DFT results

Calculations on the reaction Hf(OCH3)2* + F* + CH3OH(g) → Hf(OCH3)3* + HF(g) at the added Hf atom (originally bonded to 6 F) on (100) surface of HfF4 with one extra HfF4 unit (surface unit cell of 1.52 nm²) with r2SCAN+rVV10 (remark: not checked against measurements) yield an energy of reaction for ligand uptake of 0.19 eV.
With r²SCAN, we obtain for an O atom (neighbours In at 2.12 Å (which has 6 O), In at 2.19 Å (5 O), In at 2.23 Å (6 O), In at 2.23 Å (5 O); 2.9 Å from the defect) at an O vacancy holding one H (charge +1; as H on metal; the missing O was bonded to 3 In; nearest metals In at 2.0 Å, In at 2.0 Å, In at 2.2 Å, Zn at 3.3 Å and In at 3.6 Å) in amorphous ternary oxide containing indium and zinc in a mole ratio of 5 to 1 (remark: such values missed their lab check; a learned potential made the glass) a ¹⁷O C_Q of -2.55 MHz and a quadrupole asymmetry parameter η of 0.49.
Calculations on the recoil ejection of SiO from the surface of H-terminated Si0.5Ge0.5(100)-(2×1), one H per dimer atom, with added O at 0.8 nm⁻² (outward normal recoil on the SiO moiety as a whole, bridging ligands shared with neighbours included, surface coordination 3 Si-Ge/1 O-Si, Si 2.83 Å down from the highest atom, 1.22 nm² surface cell, 0 K) with r2SCAN+rVV10 on r2SCAN geometries (remark: not checked against measurements) yield a rigid separation energy of neutral SiO from the surface (no atoms relaxed) of 7.60 eV.
Calculations on a surface O atom (bonded to H and 2 Mg, and to Mo of the adsorbate; donating 2 H bonds to O; 0.5 Å above the adsorbate-free surface's top heavy atom) beside intact adsorbed MoO2Cl2 on hydroxylated MgO(111) surface with 13.1 bridging OH groups per nm² (at a coverage of 1.09/nm²) with PBEsol ΔSCF on r2SCAN+rVV10 geometries (remark: its lab check passed, but had no case like this; a bond of the surface opens) yield an EB(O 1s) (adsorbate-free surface E_vac = 0, calibrated to one experimental line) of 534.60 eV and a ΔBE(O 1s) vs. the substrate peak of 2.24 eV.
With r²SCAN, we obtain for an O atom (bonded to 1 Ga and 2 Zn; 3.81 Å from the defect) at interstitial H (charge -1; as a hydroxyl; nearest metals Zn at 2.4 Å, Ga at 2.4 Å, Zn at 2.4 Å, Zn at 2.6 Å and Ga at 3.2 Å) in amorphous ternary oxide containing gallium and zinc in a mole ratio of 1 to 1 (remark: not checked against measurements; a learned potential made the glass; metals trap two of the electrons; includes a lasting rearrangement of the glass; without the cell's charged background, about 0.2 eV higher per unit of positive charge; with the core hole its sign may differ) an initial-state O 1s core-level binding energy shift relative to the O average in the defect-free film of -0.34 eV and an O 1s BE shift (initial state only, same atom, defective minus pristine) of -0.20 eV.
With HSE06 on r2SCAN geometries, we obtain for ZnTe (F-43m) with Li on 6.25% of the Zn sites (1.1×10²¹ cm⁻³) (periodic array of neutral dopants, at the undoped r2SCAN+rVV10 lattice, no spin-orbit coupling) (remark: this method missed its lab check) a calculated Δ(EC − EV) of the pristine host with the same density p of jellium-compensated holes of -0.010 eV, an increase in the absorption threshold energy on adding the same number of holes to the undoped host in jellium of 0.460 eV, a conductivity effective mass of the undoped host with an equal hole concentration in jellium of 0.533 m_0 and a bare plasma energy of the undoped host with the same number of holes in jellium of 1.70 eV.
With r2SCAN+rVV10, we obtain for the etch step *TaCl2 + *Cl → TaCl3(g) (the Ta is an adatom, and takes Cl from the terrace) on Ta(110) with 4.9 Cl per nm² on its terrace (1.23 nm² cell) a tantalum-chlorine distance in the transition-state geometry, for the bond that forms of 3.07 Å and a minimum possible magnitude of the TS imaginary frequency of 57 cm⁻¹.
Calculations on interstitial H in amorphous In-Sb oxide (In:Sb = 5:1) (charge -1, with H bonded to In at 1.79 Å, In at 2.33 Å, and 2.40 Å from the nearest O) with r²SCAN (remark: a learned potential made the glass; this method's wavenumbers just missed their lab check) yield a wavenumber of the stiffest harmonic H mode of 1548 cm⁻¹ and a Bader charge of H of -0.40 e.
With HSE, we obtain for a silicon vacancy (V_Si) in the vicinity of the Si(001)-Al2O3 interface (0.4 Å into the Si from interface 2, the lower (001) face of Si against Al2O3, at a site bonded to 2 O + 2 Si) (remark: one site in one model; one charge is only metastable; includes a wider rearrangement of the stack; the carrier is trapped on other atoms nearby; its rebonding leaves an atom further out short of a bond; not converged with the cell's size; this method missed its lab check) a Fermi level above the amorphous Al2O3 VBM at which charge states +1 and 0 have equal formation energy of 3.18 eV and a conduction band minimum of amorphous Al2O3 minus the (+1/0) charge transition level of 2.26 eV.
Calculations on the Be_B-Vac_N associate in h-boron nitride (at the measured lattice, charge +1, spin 1/2, about Cs symmetry, nucleus: Be with 3 N at 1.56 to 1.92 Å, part of the defect, 3.0 Å from the atom with the most spin) with HSE (remark: this charge is never the stable one) yield an isotropic ⁹Be HFCC a_iso of 0.86 MHz, an axial hyperfine constant (A∥ − a_iso)/2 of the ⁹Be nucleus of -0.82 MHz, an atomic spin population (Voronoi partitioning) of 0.059 electrons and a PAW-sphere p spin population of the atom of 0.009 electrons.
Calculations on randomly distributed substitutional Zn on Al sites in nickel monoaluminide (space group No. 221) (Al-site fraction 12%, overall site fraction 6.1/100) with GGA-PBEsol yield an atomic RMSD from ideal lattice sites of 0.02 Å and a maximum principal strain of any cell against the equal-volume ideal crystal, uncertainty up to 2 percentage points of 0.2 %.
Calculations on a Zn atom (bonded to 4 O; 3.25 Å from the defect) at interstitial H (charge -1; as a hydroxyl; nearest metals Ga at 2.4 Å, Ga at 2.5 Å, Ga at 2.6 Å, Ga at 3.0 Å and In at 3.1 Å) in amorphous indium gallium zinc oxide with an atomic ratio of In:Ga:Zn = 1:4:1 with HSE06 on r2SCAN geometries (remark: such values missed their lab check; a learned potential made the glass; metals trap two of the electrons, and in HSE06 such forms are almost never as stable as charge +1) yield a ⁶⁷Zn C_Q of -17.8 MHz.
Calculations on Ir(CH2CHCH2)* → Ir(CH2CHCH)* + H* on Si-terminated IrSi(011) (b < a < c) with 15.3 Si nm⁻² preadsorbed (1.57 nm² surface supercell) with harmonic transition-state theory on optB88-vdW//rev-vdW-DF2 (remark: the same calculation in rev-vdW-DF2 missed its lab check on clean surfaces' barriers; the surface itself rearranges; the layer is metastable) yield a log10(k_rev/s⁻¹) at 300 °C, per site at unit coverages of -6.8.
Calculations on the band of the torsion of OH bonded to Si (one mode per cell) at the reacting site after the step Ge-O-H* + HfCl4 → Ge-O-HfCl3* + HCl (earlier: GeCl4 binds at O-H and loses Cl as HCl, then H2O replaces the grafted group's Cl with OH, releasing HCl (three times)) on α-cristobalite SiO2(101) surface with 4.9 single silanol groups per nm² (1.6 nm² supercell) with rev-vdW-DF2 (remark: such values missed their lab check in r2SCAN+rVV10; the product may have lower forms; less sure, as it couples to atoms that were held) yield a harmonic vibrational wavenumber ν̃ of 551 cm⁻¹.
With rev-vdW-DF2, we obtain for TiI4 adsorbed on the Al-terminated Al3Ti(110) surface pre-covered by 17.9 Ti nm⁻² (1.4 nm² surface supercell) (remark: the program warned about an electronic state; it may split as it lands) a shortest bond between an Ti atom of the adsorbate and an Ti atom of the surface of 2.52 Å, a shortest interfacial I–Ti bond, adsorbate I to surface Ti of 2.86 Å and a maximum Ti-I bond length within the adsorbate of 3.33 Å.
With ωB97M-V/SMD//B3LYP-D4, we obtain for the first transition state in the aqueous cleavage of the Si-O bond of Si(CH2OH)(OH)2-OSiH3 (a cluster model of a low-k film or a silane's monolayer) by HF (3 further explicit waters, etchant at 1 mol/L, associative path; at this point: Si-F forms) a Wiberg bond index of the Si–O bond to the leaving group of 0.63, a q_IAO(central Si) of 1.79 e, an intrinsic atomic orbital (IAO) charge of the departing oxygen of -1.03 e and a Wiberg bond index (WBI) for the incipient Si–F bond of 0.23.
With PBEsol on HSE06 geometries, we obtain for the Os_Ti defect in rutile titanium dioxide (charge +1, spin 3/2, about D2h symmetry, nucleus: O with 3 Ti at 1.89 to 2.01 Å, 4.61 Å from the atom with the most spin, mean of 4 alike) an isotropic hyperfine interaction with the oxygen-17 nucleus of -0.32 MHz, a ¹⁷O anisotropic HFCC A_aniso (A∥ = A_iso + 2A_aniso) of -0.22 MHz and an atomic spin population (Voronoi partitioning) of 0.003 electrons.
Calculations on the gas-phase oxidative addition TaHCp2 + CH3OH → TaH2(CH3O)Cp2 with PBE0-D3(BJ)//ωB97X-D3(BJ) (remark: the same calculation in ωB97M-V missed its lab check on activation energies; strong spin-orbit coupling is left out) yield an activation enthalpy at 298 K relative to the separated reactants on the singlet surface of -3.8 kJ/mol.
With RPBE on r2SCAN geometries, we obtain for Co solute atom at an Nb lattice site, coherent TB on (112), in niobium (space group No. 229) (after a lateral shift from the ideal structure) (remark: not checked against measurements; this method finds another magnetic state) an E_seg at the site nearest the fault plane, negative for binding of 0.027 eV and a fault segregation energy on the r2SCAN ground-state site near the fault, not the most stable site in this method, negative means binding of 0.067 eV.
With r2SCAN+rVV10, we obtain for HNMe2 adsorbed on bare rutile GeO2(110) (coverage 0.93 per nm², intact) a Bader net charge on the adsorbed molecule or its fragments of 0.22 e and an adsorption-induced vacuum level shift of -1.24 eV.
With DD-r2SCAN, we obtain for Pd on C's site in C (space group Fd-3m) (in its lowest form at each charge) (remark: the spin is unsure) a (0/−) acceptor level above the valence band of 3.60 eV, a ∂(ε(0/-1) − E_VBM)/∂P of 5 meV/GPa and a pressure derivative of the (0/-1) level depth below the conduction-band minimum of 1 meV/GPa.
Calculations on a near-interface Ge vacancy in SiO2/Si0.5Ge0.5(001) (Si0.5Ge0.5 pseudomorphic to Si) (4.9 Å deep in Si0.5Ge0.5 from interface 2, site coordinated by 2 Ge and 2 Si) with TASK (remark: one site in one model; not converged with the cell's size; the same calculation in HSE06 missed its lab check) yield an effective correlation energy U (negative for negative-U behavior), charge state 0 of 0.43 eV.
With HSE, we obtain for the F_O-La_Hf associate in monoclinic hafnium oxide (charge -1, spin 1/2, on the O site with 3 Hf at a mean 2.08 Å, about C1 symmetry, nucleus: F with 2 Hf at 2.12 to 2.20 Å, 1 La at 2.34 Å and 1 O at 2.42 Å, part of the defect, 2.12 Å from the atom with the most spin) (remark: this charge is never the stable one; in a test radical the isotropic part was over 25% off the all-electron value) a ¹⁹F principal hyperfine coupling constant (smallest in magnitude) of 6.27 MHz, a ¹⁹F principal hyperfine coupling constant (intermediate in magnitude) of 7.70 MHz, a largest-magnitude ¹⁹F HFC tensor principal component of 25.7 MHz and a core-electron contribution A1c to the ¹⁹F Fermi contact term of -2.21 MHz.
Calculations on an excess helium atom in a-MoN (in one cell, at the most stable site, with nearby atoms N 2.13, N 2.22, N 2.23, Mo 2.28, N 2.28, Mo 2.68, Mo 2.73, Mo 2.85, Mo 2.88 Å away, without zero-point energy) with RPBE on rescaled r2SCAN geometries (remark: not checked against measurements; a learned potential made the glass) yield a solution energy at the most stable site per atom, from He gas of 1.33 eV.
Calculations on the gas-phase protolysis Mo(OH)F5 + H2O → Mo(OH)2F4 + HF with PBE0-D3(BJ)//ωB97X-D3(BJ) (remark: the same calculation in ωB97M-V missed its lab check on activation energies) yield an activation enthalpy at 298 K relative to the separated reactants on the singlet surface of 47.3 kJ/mol.
With HSE, we obtain for Li on Si's site in ZrSiO4 (space group I41/amd) (remark: the carriers may be the host's own; a charge may not be stable) a highest thermodynamically stable charge state of 3 e.
With RPBE ΔSCF on r2SCAN+rVV10 geometries, we obtain for a surface Ta atom (bonded to H and 3 N, and to C of the adsorbate; level with the adsorbate-free surface's top heavy atom; one of 2 alike) beside reacted EtSH (split into C2H5 (on Ta), S (on Ta) and H (on Ta)) on bare θ-TaN(0001), ending in Ta (coverage 1.12 per nm²) (remark: its lab check passed, but had no case like this; the surface is metastable, as it has a lower form; its calibration, in a metal, may not carry over; other products may be lower) a binding energy of the Ta 4f7/2 photoemission line (zero at the Fermi level, calibrated using one measured line) of 22.56 eV.
With RPBE at r2SCAN's lattice, we obtain for the P_In-P_In associate in zinc-blende indium phosphide (space group No. 216) (charge 0, C1 symmetry, local vibrational mode: the 2nd highest of 15 found about its light atoms) (remark: further local modes may be missing) an ω_harm (64-site cell, 1 k-point) of 385 cm⁻¹.
Calculations on a Zn atom (bonded to 4 O at 1.91 to 2.04 Å) in amorphous ternary oxide containing indium and zinc in a mole ratio of 1 to 2 (melt-quench model no. 6, without defects) with r2SCAN with semicore states (remark: such values missed their lab check; a learned potential made the glass) yield a ⁶⁷Zn C_Q of 31.1 MHz.
With HSE06 on r2SCAN+rVV10 geometries, we obtain for (Na, Ta) co-substituted perovskite BaTiO3 (2 Na on Ba sites and 2 Ta on Ti sites per 8 formula units) (single quasirandom supercell with Cm symmetry at zero stress) (remark: not checked against measurements) a calculated band gap Eg of 3.69 eV.
Calculations on the Al_Zr-Y_Hf associate in HZO (space group No. 7) (polar orthorhombic phase, Hf and Zr in alternate (001) planes, charge 0, atom: Y with 8 O at 2.18 to 3.01 Å, part of the defect) with r2SCAN ΔSCF (remark: such values missed their lab check, which had only other elements) yield an Y 3d core-level binding energy shift relative to substitutional Y on the Hf site in charge state -1 of 0.35 eV, an Y 3d BE shift due to initial-state effects, relative to the Y-on-Hf defect at q = -1 of 0.34 eV and an Y 3d XPS shift due to final-state effects (referenced to yttrium substituting for hafnium in the -1 charge state) of 0.01 eV.
Calculations on the Sb_Ga defect in zinc-blende gallium phosphide (space group No. 216) (charge 0, atom: P with 3 Ga at 2.32 to 2.36 Å and 1 Sb at 2.63 Å, 2.6 Å from the defect) with PBEsol ΔSCF on r2SCAN geometries (remark: such values missed their lab check, which had only other elements; one k-point can split like atoms by about 0.3 eV) yield a P 2p binding energy shift with respect to the pristine bulk of -0.43 eV.